| crystal | space group | case | functional | remark | result |
|---|---|---|---|---|---|
| InGaZnO4 | P2/m | tungsten–zinc complex (W_In–Zn_Ga), Ga and Zn ordered in rows, charge 0, spin 1, on the In site with 6 O at a mean 2.19 Å, about Cs symmetry, nucleus: Zn with 4 O at 1.93 to 2.05 Å, 3.56 Å from the atom with the most spin, mean of 2 alike | DFT-HSE06 | sensitive to the k-mesh | quadrupole coupling eQVzz/h of ⁶⁷Zn 11.6 MHz; field-gradient asymmetry η 0.70; net spin on the atom (in its Voronoi cell) 0.002 electrons; net s spin on the atom (in its PAW sphere) 0.001 electrons; net p spin on the atom (in its PAW sphere) 0.001 electrons |
| monoclinic Ga2O3 | - | aluminum–zinc complex (Al_Ga–Zn_Ga), charge +1, spin 1, on the Ga site with 4 O at a mean 1.84 Å and the Ga site with 6 O at a mean 2.00 Å, about C1 symmetry, nucleus: Zn with 4 O at 1.85 to 2.02 Å, part of the defect, 2.02 Å from the atom with the most spin | DD-PBE0 on HSE06 geometries | - | quadrupole coupling eQVzz/h of ⁶⁷Zn -32.2 MHz; net spin on the atom (in its Voronoi cell) 0.004 electrons |
| wurtzite ZnO | - | silver–sulfur complex (Ag_Zn–S_O), charge 0, spin 1/2, about C3v symmetry, nucleus: Zn with 3 O at 1.95 to 1.96 Å and 1 S at 2.27 Å, 3.78 Å from the atom with the most spin, mean of 3 alike | PBEsol on HSE06 geometries | - | quadrupole coupling eQVzz/h of ⁶⁷Zn 12.7 MHz; net spin on the atom (in its Voronoi cell) 0.011 electrons |
| wurtzite AlN | P63mc | Zn on Al's site, charge +1, spin 1, about Cs symmetry, nucleus: Zn with 4 N at 1.92 to 2.15 Å, part of the defect, 2.12 Å from the atom with the most spin | PBEsol on HSE06 geometries | - | quadrupole coupling eQVzz/h of ⁶⁷Zn -35.3 MHz; net spin on the atom (in its Voronoi cell) 0.116 electrons |
| corundum (Al2O3) | - | hafnium–zinc complex (Hf_Al–Zn_Al), charge -1, spin 1/2, about C1 symmetry, nucleus: Zn with 6 O at 1.91 to 2.25 Å, part of the defect, 2.82 Å from the atom with the most spin | PBEsol on HSE06 geometries | - | quadrupole coupling eQVzz/h of ⁶⁷Zn 17.5 MHz; net spin on the atom (in its Voronoi cell) 0.013 electrons |
| diamond cubic Si | - | sulfur–zinc complex (S_Si–Zn_Si), charge +1, spin 1/2, about Cs symmetry, nucleus: Zn with 3 Si at 2.34 to 2.41 Å and 1 S at 2.59 Å, part of the defect, 2.41 Å from the atom with the most spin | DD-PBE0 on HSE06 geometries | probably depends on the cell's size; the sign means little, as η is near 1 | quadrupole coupling eQVzz/h of ⁶⁷Zn -36.1 MHz |
| c-In2O3 | - | nitrogen–zinc complex (N_O–Zn_In), charge +2, spin 1, on the In site with 6 O at a mean 2.19 Å, about C1 symmetry, nucleus: Zn with 4 O at 1.98 to 2.10 Å and 1 N at 2.21 Å, part of the defect, 2.21 Å from the atom with the most spin | PBEsol on HSE06 geometries | - | quadrupole coupling eQVzz/h of ⁶⁷Zn 40.2 MHz; net spin on the atom (in its Voronoi cell) 0.040 electrons |
| MgO | Fm-3m | zinc replacing magnesium (Zn_Mg), charge +1, spin 1/2, about D2h symmetry, nucleus: Zn with 6 O at 2.02 to 2.13 Å, part of the defect, 2.02 Å from the atom with the most spin | DD-PBE0 on HSE06 geometries | the sign means little, as η is near 1 | quadrupole coupling eQVzz/h of ⁶⁷Zn -22.7 MHz |